Calculated properties

Compound  Symmetry  System  experimental value  Functional  Result
AlCa₃N  Pm3̄m  (100) surface plane  -  r²SCAN  surface energy γ 0.9 J m-2
Ti₃O  R3̄c  (0001) surface plane  -  r²SCAN  surface energy γ 2.4 J m-2
columbite-type Nb₂MgO₆  -  -  density = 4.99 g/cm³ (magnocolumbite)  r²SCAN  calculated density 4.98 g/cm³; decomposition energy (negative if stable) -57 meV atom⁻¹; crystal binding energy relative to isolated atoms 6.51 eV/atom
Cu₂PmBS₄  I4̄2m  -  -  r²SCAN  bulk modulus B0 97 GPa
BeTaSi  P6₃/mmc  -  -  r²SCAN  majority-minus-minority spin polarisation of the current 0.00 %; smallest principal plasma frequency 5.42 eV; largest principal value of the plasma frequency tensor 6.25 eV; ρ0λ 11.5 10⁻¹⁶ Ω m²; resistivity × electron MFP, best axis 10.2 10⁻¹⁶ Ω m²; ρλ figure of merit along the least favorable axis 12.4 10⁻¹⁶ Ω m²
Nb₈Zr  R3̄  -  -  r²SCAN  magnetic moment per atom 0.0 Bohr magnetons per atom
YbTe  P6₃/mmc  -  -  r²SCAN  calculated density 7.91 g/cm³; decomposition energy (negative if stable) 49 meV atom⁻¹; crystal binding energy relative to isolated atoms 3.92 eV/atom
Cs4Ga4Sn12Ge7  P-43n  temperature: 300  -  Boltzmann equation in PET-MAD, on a structure that the potential relaxed and DFT didn't  average κL at 300 K (MLIP, BTE) 0.92 W/mK; lattice thermal conductivity along the most conductive direction at 300 K from the Boltzmann transport equation with a machine-learned potential 0.92 W/mK; lattice thermal conductivity along the least conductive direction at 300 K (BTE, machine-learned potential) 0.92 W/mK; highest-to-lowest directional ratio of lattice thermal conductivity κl at 300 K obtained by solving the BTE with a machine learning potential (MLP) 1.00; orientation-averaged phonon thermal conductivity at 300 K excluding phonon-isotope scattering (BTE with MLIP force constants) 0.93 W/mK; MLIP-BTE average phonon linewidth normalized by frequency at 300 K 4.21 %